DFT results

- In2AlGaN3As (space group Pm, No. 6): DFT-LDA (remark: doubtful: it includes the strain energy of another functional's geometry) energy of mixing from In2Al2N3As and In2Ga2N3As in the Pm structure -2.877 meV/atom